First-principles data

wurtzite-type Al$_{0.75}$Sc$_{0.25}$N with lanthanum substituted on 8.33% of the cation sites, (0001) layer biaxially strained by +2%, one quasi-random Al$_{32}$Sc$_{12}$La$_4$N$_{48}$ structure, one polar domain | LDA (remark: not checked against measurements) | piezoelectric constant e33 3.13 C/m² | piezoelectric constant e31 -0.70 C/m² | piezoelectric constant e15 -0.34 C/m² | piezoelectric constant e31,f of a clamped film -2.84 C/m²
wurtzite AlN with Mg on 25% of the cation sites and Zr on 25% of the cation sites, stress-free, one quasi-random Al24Mg12Zr12N48 cell, single domain | GGA-PBEsol (remark: not checked against measurements) | piezoelectric constant e33 3.47 C/m² | piezoelectric constant e31 -0.76 C/m² | piezoelectric constant e15 -0.26 C/m² | piezoelectric constant e31,f of a clamped film -3.84 C/m²
polar orthorhombic (Pca21) HfO2 with Y on 12.5% of the cation sites, Ti on 6.25% of the cation sites and compensating vacancies on 3.12% of the O sites, stress-free, one quasi-random Hf26Y4Ti2O62 cell, single domain, axis 1 the long one and 3 along the polarization as counted from fluorite | HSE06 (remark: not checked against measurements; the polar phase is strongly distorted) | piezoelectric constant e33 -0.58 C/m² | piezoelectric constant e31 -0.80 C/m² | piezoelectric constant e32 -0.57 C/m² | piezoelectric constant e15 -0.01 C/m² | piezoelectric constant e24 0.63 C/m²
(Ca, Hf)-codoped w-GaN with Ca on 8.33% and Hf on 8.33% of cation sites, (0001) layer biaxially strained by 0%, one quasi-random Ga$_{40}$Ca$_4$Hf$_4$N$_{48}$ structure, one polar domain | LDA (remark: not checked against measurements) | piezoelectric constant e33 1.17 C/m² | piezoelectric constant e31 -0.50 C/m² | piezoelectric constant e15 -0.34 C/m² | piezoelectric constant e31,f of a clamped film -0.94 C/m²
polar orthorhombic (Pca21) ZrO2 with S on 3.12% of the anion sites, stress-free, Zr32O62S2 cell, single domain, axis 1 the long one and 3 along the polarization as counted from fluorite | r²SCAN (remark: not checked against measurements) | piezoelectric constant e33 -1.56 C/m² | piezoelectric constant e31 -1.75 C/m² | piezoelectric constant e32 -1.97 C/m² | piezoelectric constant e15 -0.28 C/m² | piezoelectric constant e24 0.73 C/m²
wurtzite Ga0.75Sc0.25N with B on 4.17% of the cation sites, stress-free, one quasi-random Ga34Sc12B2N48 cell, single domain | LDA (remark: not checked against measurements) | piezoelectric constant e33 1.57 C/m² | piezoelectric constant e31 -0.55 C/m² | piezoelectric constant e15 -0.27 C/m² | piezoelectric constant e31,f of a clamped film -1.29 C/m²
wurtzite AlN with La on 33.3% of the cation sites, stress-free, one quasi-random Al32La16N48 cell, single domain | GGA-PBEsol (remark: not checked against measurements) | piezoelectric constant e33 1.30 C/m² | piezoelectric constant e31 -0.87 C/m² | piezoelectric constant e15 -0.85 C/m² | piezoelectric constant e31,f of a clamped film -1.45 C/m²
(Zn, Ti)-codoped w-AlN with Zn on 8.33% and Ti on 8.33% of cation sites, (0001) layer biaxially strained by 0%, one quasi-random Al$_{40}$Zn$_4$Ti$_4$N$_{48}$ structure, one polar domain | r²SCAN (remark: not checked against measurements) | piezoelectric constant e33 1.67 C/m² | piezoelectric constant e31 -0.56 C/m² | piezoelectric constant e15 -0.25 C/m² | piezoelectric constant e31,f of a clamped film -1.14 C/m²
polar orthorhombic (Pca21) Hf$_{0.5}$Zr$_{0.5}$O$_2$ with Al on 3.12% of the cation sites and Ta on 3.12% of the cation sites, 0 GPa, Hf$_{15}$Zr$_{15}$AlTaO$_{64}$ quasirandom supercell, single configuration, single domain, 1-axis on the long axis, 3-axis on the polarization vector as defined from cubic fluorite | GGA-PBEsol (remark: not checked against measurements) | piezoelectric constant e33 -1.52 C/m² | piezoelectric constant e31 -1.91 C/m² | piezoelectric constant e32 -1.68 C/m² | piezoelectric constant e15 -0.32 C/m² | piezoelectric constant e24 0.75 C/m²
wurtzite AlN doped with Mg on 6.25% of cation sites and charge-compensated by vacancies on 2.08% of the N sites, zero stress, single Al$_{45}$Mg$_3$N$_{47}$ SQS, monodomain state | r²SCAN (remark: not checked against measurements) | piezoelectric constant e33 1.57 C/m² | piezoelectric constant e31 -0.55 C/m² | piezoelectric constant e15 -0.32 C/m² | piezoelectric constant e31,f of a clamped film -1.03 C/m²
polar Pca2₁ phase of ZrO$_2$ with 6.25 cat.% In and compensating vacancies on 1.56% of O sites, (001) thin film under +2% epitaxial strain, equal biaxial, one Zr$_{30}$In$_2$O$_{63}$ SQS supercell, single-domain, Cartesian 1 along the longest lattice vector of the polar cell, 3 along +P with fluorite as the zero of polarization | r²SCAN (remark: not checked against measurements) | piezoelectric constant e33 -1.88 C/m² | piezoelectric constant e31 -3.17 C/m² | piezoelectric constant e32 -1.99 C/m² | piezoelectric constant e15 -0.49 C/m² | piezoelectric constant e24 0.54 C/m²
Hf-substituted wurtzite AlN (cation-site fraction 6.25%) with compensating cation vacancies (cation-site fraction 2.08%), (0001) layer biaxially strained by +1%, one quasi-random Al$_{44}$Hf$_3$N$_{48}$ structure, one polar domain | r2SCAN+rVV10 (remark: not checked against measurements) | piezoelectric constant e33 1.95 C/m² | piezoelectric constant e31 -0.52 C/m² | piezoelectric constant e15 -0.25 C/m² | piezoelectric constant e31,f of a clamped film -1.24 C/m²